DFT results

Task: estimate the r2SCAN+rVV10 result for vacancy-ordered double perovskite Cs<sub>2</sub>TeCl<sub>6</sub>.
Answer: magnetic moment per atom 0.00 μ_B/atom

Q: What does HSE06+D3 give for Be<sub>2</sub>Al<sub>3</sub>As<sub>3</sub>I<sub>4</sub> [C222<sub>1</sub>]?
A: The theoretical minimum direct band gap is 2.55 eV, the mass density is 4.43 g/cm^3 and the energy relative to the most stable decomposition products is 28 meV/atom.

Q: What does r2SCAN give for SnS with 10^19.25 sodium dopant atoms per cubic centimetre, synthesized at 250 °C with the anion share set to 1 (remark: in holes, at the solubility limit)?
A: The common logarithm of the doping limit per cubic centimetre is 19.96.

Task: estimate the HSE (25% exact exchange in Si, 33% in Ge) defect energies with mass action result for 10^20.04 cm⁻³ B-doped silicon grown at a temperature of 850 °C (remark: an upper limit).
Answer: compensating charge density (log10 of the value in cm⁻³) 12